Calculated properties

amorphous SiO$_{2}$ surface with an OH density of 4.1 nm⁻², reaction O-H* + Ru(PhEt)(Et-chd) → O-Ru(PhEt)(Et-chd·H)* (Ru(PhEt)(Et-chd) = (1-ethyl-1,4-cyclohexadiene)(ethylbenzene)ruthenium) at a full inhibitor layer of bis(dimethylamino)dimethylsilane (bound by SiMe2(NMe2)2 + H* → SiC4H12N* + C2H7N; 2.1 per nm²), surface cell area 1.45 nm², p = 10 Pa by transition-state theory on r2SCAN+rVV10 (remark: not checked against measurements; a structure isn't fully relaxed; from a constrained structure, not a true saddle; includes a rearrangement of the surface; one patch of a glass that a learned potential made; the final products' energy is unknown; the slab has a lower form; with estimated vibrations) => log10(r$_{net}$ / s⁻¹) per site at 150 °C, competing reactions neglected -39.6, log10(r$_{net}$ / s⁻¹) per site at 250 °C, competing reactions neglected -32.4, log10(r$_{net}$ / s⁻¹) per site at 350 °C, competing reactions neglected -27.6
zinc-blende boron phosphide in F$\bar{4}$3m, $\mathrm{N_{P}}$, 1 × 10²⁰ neutral defects per cubic centimeter by HSE06 (partly with r2SCAN force constants) + T-matrix and Boltzmann transport (remark: the same calculation in r2SCAN missed its lab check) => average defect scattering rate of 1.5 THz phonons from mass contrast alone 0.0098 ns⁻¹, average defect scattering rate of 2 THz phonons from mass contrast alone 0.031 ns⁻¹, average defect scattering rate of 3 THz phonons from mass contrast alone 0.16 ns⁻¹, average defect scattering rate of 4 THz phonons from mass contrast alone 0.51 ns⁻¹, average defect scattering rate of 6 THz phonons from mass contrast alone 3.0 ns⁻¹, average defect scattering rate of 8 THz phonons from mass contrast alone 14 ns⁻¹
slab model of the antipolar orthorhombic Pbca HfO$_{2}$ (211) surface (free-standing, 5 cation layers), indices referred to a 10.0 × 5.2 × 5.0 Å cell, in-plane lattice parameters optimized, as-cut areas used, clean surfaces by r2SCAN+rVV10 (remark: the same calculation in HSE06 missed its lab check; the k-mesh can miss a band edge) => ionisation energy I from bulk E$_{v}$ (mean of top and bottom faces) 7.61 eV
an isolated pair of neutral Be and Os atoms, lowest electronic state found, classical scattering by the repulsive part of the potential, by centre-of-mass energy by scalar-relativistic LDA (remark: not checked against measurements) => momentum-transport cross section for collisions at 100 eV 2.30 Å², momentum-transport cross section for collisions at 300 eV 1.32 Å², momentum-transport cross section for collisions at 1000 eV 0.627 Å², momentum-transport cross section for collisions at 3000 eV 0.279 Å²
InGaZnO$_{4}$ quenched into the amorphous state at 270 K ps⁻¹, Zn atom (with a share of the trapped electrons; neighbours O at 1.91, 1.94 and 2.07 Å; nearest metal In at 2.66 Å; 1.99 Å from the defect) at an O vacancy holding one H (charge -1; as H on metal; the missing O was bonded to 1 In and 3 Zn; nearest metals In at 1.6 Å, In at 1.8 Å, Zn at 2.0 Å, Zn at 3.6 Å and In at 3.9 Å) by r2SCAN ΔSCF (remark: not checked against measurements; a learned potential made the glass; metals trap two of the electrons, and in HSE06 such forms are almost never as stable as charge +1; includes a lasting rearrangement of the glass; without the cell's charged background, about 0.2 eV higher per unit of positive charge) => zinc 2p core-level binding energy minus its mean value in the film without defects 0.54 eV
reaction TiI4* + SiH3* → TiI3* + SiH3I* on Si-terminated C49-TiSi2(021) (axes a < c < b) by harmonic transition-state theory on rev-vdW-DF2 (remark: this method missed its lab check on barriers; the surface itself rearranges; further bonds break past the saddle) => log10(k$_{f}$/s⁻¹) at 200 °C, per site at unit coverages -2.8, log10(k$_{f}$/s⁻¹) at 300 °C, per site at unit coverages -0.1, log10(k$_{f}$/s⁻¹) at 400 °C, per site at unit coverages 1.7, log10 of the site-normalized backward rate constant in s⁻¹ at unit coverages, 300 °C 7.1
clean TiN(100), bis(ethylbenzene)molybdenum adsorbed on a full inhibitor layer of acetic acid (bound by AcOH → C2H3O2* + ½ H2; 5.6 per nm²), surface cell area 1.78 nm², p = 10 Pa by transition-state theory on optB88-vdW//r2SCAN+rVV10 (remark: not checked against measurements; with estimated vibrations) => log10 of the fractional coverage of physisorbed or chemisorbed intact molecules in equilibrium with the gas at 250 °C, not counting reactions -8.3
gas-phase reaction IrF$_{6}$ + N$_{2}$H$_{4}$ → Ir(NH$_{2}$NH)F$_{5}$ + HF by PW6B95-D3(BJ) on a saddle from the learned potential OrbMol-v2 (remark: not checked against measurements; DFT didn't confirm this saddle; strong spin-orbit coupling is left out) => transition-state electronic energy relative to the separated reactants (doublet path, step 2 of 2) -87.0 kJ/mol
amorphous indium gallium oxide with an atomic In:Ga ratio of 1:1, O atom (bonded to 4 In; 2.85 Å from the defect) at an O vacancy (charge 0; the missing O was bonded to 1 In and 2 Ga; nearest metals Ga at 1.6 Å, In at 1.6 Å, Ga at 2.7 Å, Ga at 3.0 Å and In at 3.2 Å) by DFT-r2SCAN (remark: such values missed their lab check; a learned potential made the glass) => C_Q (e²qQ/h) of ¹⁷O 1.72 MHz, quadrupolar asymmetry parameter η$_{Q}$ 0.79
pristine (0001) facet of hexagonal-phase La$_{2}$O$_{3}$, surface O atom (bonded to 3 La; level with the surface's top heavy atom; one of 9 alike) by r2SCAN ΔSCF on r2SCAN+rVV10 geometries (remark: its lab check passed, but had no case like this; the substrate's O line converged slowly; a little less sure, as it converged slowly) => O 1s chemical shift referenced to the substrate's own O 1s line -0.03 eV, ΔBE_final(O 1s) vs. substrate peak 0.12 eV
neutral Si–N hydrolysis of Si(NHSiH$_{3}$)(NH$_{2}$)$_{2}$-NHSiH$_{3}$ (Si3N4 cluster model) in water, associative mechanism, in pure water, 3 extra water molecules treated explicitly by r2SCAN-D4/SMD//B3LYP-D4 (remark: this method missed its lab check; ωB97M-V's Si-N barriers are far below those from measured etch rates) => Δ‡G at 25 °C (greatest increase from the reactants or any preceding local minimum) 69.5 kJ mol⁻¹, log10 of the Eyring rate constant per bond (s⁻¹) in pure water at 25 °C 0.6
NiAl in Pm-3m, randomly placed interstitial C atoms, 11.8 per 100 lattice sites, begun on the site that a DFT search chose by r2SCAN on PBEsol geometries (remark: the interstitials may not be on their most stable site; many interstitials left their starting site; the lattice partly rebuilt itself on relaxing; a cell changed shape, which a film might not allow; not fully relaxed) => estimated relative weight of Ni states in the Fermi-level PDOS 85 %, estimated relative weight of Al states in the Fermi-level PDOS 8 %, estimated relative weight of C states in the Fermi-level PDOS 7 %
N$_{2}$O(ads) on Ru(0001) by optB88-vdW//rev-vdW-DF2 (remark: the same calculation in rev-vdW-DF2 missed its lab check on binding energies; some starts fell apart, so it may be short-lived) => ΔG$_{ads}$ (harmonic approximation, 200 °C, 10 Pa) -0.04 eV, ΔG$_{ads}$ (harmonic approximation, 300 °C, 10 Pa) 0.21 eV, ΔG$_{ads}$ (harmonic approximation, 400 °C, 10 Pa) 0.47 eV
Y-doped antipolar orthorhombic Pbca Hf$_{0.5}$Zr$_{0.5}$O$_{2}$ with 6.25% Y on the cation sites and 1.56% charge-compensating O vacancies on the O sites, polar-phase (111) in-plane lattice, ε$_{∥}$ = -1%, this phase in its lowest-energy epitaxial orientation, single quasirandom Hf$_{15}$Zr$_{15}$Y$_{2}$O$_{63}$ supercell by HSE06 on r2SCAN+rVV10 geometries (remark: not checked against measurements) => energy relative to the polar o-phase (Pca2_1) film -7.0 meV per formula unit
gallium(III) oxide in C2/m, β-Ga₂O₃ prototype, setting b < c < a, β = 104°, shear in the (100)[010] slip system, other σ$_{ij}$ = 0 by DFT-PBEsol (remark: the same calculation in r2SCAN missed its lab check; the functionals may not fail in the same way; in r2SCAN an instability sets in before the peak; the crystal gives way abruptly) => ideal shear strength (ISS) taken as the first peak in true stress 14.1 GPa
Hf(NEtMe)4 adsorbed on a free monolayer of MoS2, adsorbed as the whole molecule, 0.72 per square nanometre by r2SCAN+rVV10 => smallest interatomic distance between non-bonded adsorbate H and surface S atoms 2.73 Å, maximum adsorption-induced Hf–N bond length change 0.018 Å, maximum adsorption-induced C–H bond length change 0.010 Å
clean (110) facet of Mo, reaction Mo(CO)6 → Mo(CO)5* + CO* at a full inhibitor layer of 2,2,6,6-tetramethyl-3,5-heptanedione (enol) (bound by Hthd → C11H19O2* + ½ H2; 1.3 per nm²), surface cell area 1.54 nm², p = 10 Pa by transition-state theory on optB88-vdW//r2SCAN+rVV10 (remark: not checked against measurements; from a constrained structure, not a true saddle; the rate leaves out the wait in a deeper state, so may be far too fast; the top may be a constrained point on the way into the layer; with estimated vibrations) => Arrhenius parameter E$_{a}$ for the rate constant from the adsorbed state at 250 °C 0.20 eV, base-10 logarithm of the unimolecular rate constant from the adsorbed state in s⁻¹ at 250 °C 11.6, log10 of the back-reaction rate constant in s⁻¹ at 250 °C -19.8, log10 of the reaction probability at 250 °C -1.6
amorphous TiO2 with 4.1 OH per nm², reaction O-[C6H11]* + MoO2Cl2 → O-MoOCl2(O[C6H11])* at a full inhibitor layer of 3-hexyne (bound by hexyne + H* → C6H11*; 2.7 per nm²), less one molecule per cell,, 1.46 nm² cell by r2SCAN+rVV10 (remark: not checked against measurements; one patch of a glass that a learned potential made) => ΔE‡ relative to the separated reactants 0.55 eV, activation barrier relative to the adsorbed state 1.58 eV, reaction energy from the separated reactants to the adsorbed products -1.14 eV
antiparallel ZrSe$_{2}$ homobilayer switching from AbC AcB to AbC BaC stacking by interlayer sliding, ε$_{biaxial}$ = +2%, registry given bottom first, anions in caps by DFT (LDA) (remark: not checked against measurements; the LDA lacks long-range dispersion) => interlayer cohesive energy 11.68 meV/Å^2
gas-phase reaction AlMeCl2(SMe2) → AlMeCl2 + Me2S by a collision-limit estimate on CCSD(T)//PBE0-D3(BJ) (remark: not checked against measurements) => log10 of the upper limit to the high-pressure-limit rate constant (s⁻¹) at 200 °C 7.0, log10 of the upper limit to the high-pressure-limit rate constant (s⁻¹) at 300 °C 8.9, log10 of the upper limit to the high-pressure-limit rate constant (s⁻¹) at 400 °C 10.2
a-InGaZnO (In:Ga:Zn = 1:1:4), O atom (neighbours Zn at 1.95 Å (which has 4 O), In at 2.09 Å (5 O), In at 2.15 Å (6 O), Zn at 2.31 Å (5 O)), sample 1, generated by quenching, no defect introduced, smeared by 1 eV, energy axis anchored to the peak position measured for ZnO by r2SCAN with a full core hole (remark: such values missed their lab check; a learned potential made the glass) => oxygen K-edge photoabsorption onset (defined by σ reaching 0.25 Mb) 531.80 eV, center of gravity of the O K-edge absorption from 528 to 548 eV 538.26 eV, E$_{peak}$ (O K-edge XAS, peak 1 of 4) 534.1 eV, O K-edge XAS peak position (peak 2 of 4) 536.2 eV, hν at O K-edge XAS peak 3 of 4 543.8 eV, E$_{peak}$ (O K-edge XAS, peak 4 of 4) 547.0 eV
B1 zirconium nitride, vacancy-mediated S diffusion on the N sublattice, path: the lowest for long-range travel by DFT-PBEsol (remark: a rival form or path lies close; not checked against measurements) => activation volume for migration (positive when the barrier increases with pressure) 3.9 Å3, strain derivative of the migration barrier for biaxial strain in the (001) plane (tensile positive), minimum over orientations -411 meV/%, highest slope of migration energy vs. tensile biaxial strain in the (001) plane among hop orientations 49 meV/%, smallest signed change in migration barrier per unit tensile strain over all orientations, uniaxial stress along [100] -172 meV/%, upper limit over orientations of the slope of hopping barrier versus tensile strain, uniaxial loading along [100] 213 meV/%
orthorhombic (oIII, Pca2_1) Hf$_{0.75}$Zr$_{0.25}$O$_{2}$ with 3.12% of its oxygen sites left vacant without charge compensation, stress-free, single Hf$_{24}$Zr$_{8}$O$_{62}$ special quasirandom structure, collective polarization reversal through the nonpolar tetragonal intermediate by HSE06 on r2SCAN+rVV10 geometries => calculated energy gap (at the transition state) 2.27 eV
rhodium metal in Fm$\bar{3}$m, dissolved Si by optB86b-vdW on r2SCAN geometries (remark: the same calculation in r2SCAN missed its lab check on differences between solutes) => activation energy for vacancy-mediated diffusion at equilibrium, referenced to the most stable site 3.08 eV